First-principles data

HSE06 gives tetragonal V₂SbO₆ (P4₂nm, #102) a largest absolute integrated magnetization in any V atomic sphere of 1.50 μ_B.
r2SCAN gives tetragonal Ba₂Mg₄Sn₃Bi (P-4m2, #115) a bismuth 6s occupation number per atom of 1.9, a centre of gravity of the occupied Bi 6s states with respect to the Fermi energy of -11.24 eV, a bismuth 6p occupation number per atom of 4.2 and a centre of gravity of the occupied Bi 6p states with respect to the Fermi energy of -2.81 eV.
r2SCAN predicts that YScAl4 (F-43m) (remark: metallic, and in good metals electrons carry most of the heat) has an electronic thermal conductivity from the Wiedemann–Franz law at room temperature of 33 W/m-K, a K/μ of 1.28, a longitudinal sound velocity vL of 7.22 km s⁻¹, a speed of sound (transverse waves) of 4.47 km s⁻¹, an average sound velocity of 4.93 km s⁻¹, a Debye characteristic temperature of 548 K and a theoretical minimum κL of 1.3 W/m-K.
r2SCAN gives SrPdAgIn (R3m) a formation energy from the elements of -0.50 eV atom⁻¹.
r2SCAN predicts that orthorhombic Sr₃Pd₄Zn₄ (Immm, #71) has an elastic stiffness constant C11 of 73.9 GPa, an elastic stiffness constant C12 of 38.5 GPa, an elastic stiffness constant C13 of 53.6 GPa, an elastic stiffness constant C22 of 107 GPa, an elastic stiffness constant C23 of 64.8 GPa and an elastic stiffness constant C33 of 104 GPa.
HSE06 gives orthorhombic RbLiHfSe₃ (Cmcm, #63) a calculated lowest direct bandgap of 1.96 eV, a calculated band gap including spin-orbit coupling of 1.76 eV and a calculated smallest direct gap including spin–orbit coupling (SOC) of 1.85 eV.
r2SCAN predicts that hexagonal Mg₃Ir₃Zn₂B (P-62m, #189) has a resistivity–mean free path product along the worst axis of 30.4 ×10⁻¹⁶ Ω m².
r2SCAN+rVV10 predicts that monoclinic Ba₂TeS₄ (P2₁/m, #11) has a hole mass 5° off [101] of 0.66 m0, a hole mass 19° off [10−1] of 5.0 m0 and an effective mass of holes in the b direction of 10 m0.